DFT results

## titanium trialuminide (space group I4/mmm), H diffusing interstitially, without tunneling correction, along the fastest diffusion direction, parallel to the (001) plane, p(H2) = 1 bar, dilute-solution approximation, compound formation ignored
r2SCAN+rVV10 + harmonic transition-state theory on rescaled r2SCAN geometries and vibrations results
remark: not checked against measurements
log10 P (permeability in atoms/m/s, T = 100 °C): 11.6
log10 P (permeability in atoms/m/s, T = 400 °C): 15.0
log10 P (permeability in atoms/m/s, T = 800 °C): 16.6

## amorphous In-Ga-Zn oxide (In:Ga:Zn = 4:1:1), In atom (bonded to 6 O; 3.96 Å from the defect) at an O vacancy holding one H (charge +1; as H on metal; the missing O was bonded to 2 In and 2 Ga; nearest metals Ga at 1.8 Å, Ga at 2.0 Å, In at 2.3 Å, In at 2.4 Å and Ga at 3.4 Å)
LAK on r2SCAN geometries results
remark: such values missed their lab check, which had only other elements; a learned potential made the glass
quadrupole coupling constant C_Q of ¹¹⁵In: 206 MHz

## gas-phase reaction Al(hfac)Cl2 → Al(hfac)Cl + Cl, hfac: hexafluoroacetylacetonate
a collision-limit estimate on ωB97M(2)//PBE0-D3(BJ) with Lindemann falloff results
remark: not checked against measurements
lg(k_upper / s⁻¹) at 300 °C, 100 Pa of N2: -23.3

## perovskite BaTiO3 with 5 Ti replaced by Sn in a supercell of 8 formula units, one quasi-random cell, stress-free, space group Amm2
PBEsol results
remark: not checked against measurements
calculated bandgap: 2.24 eV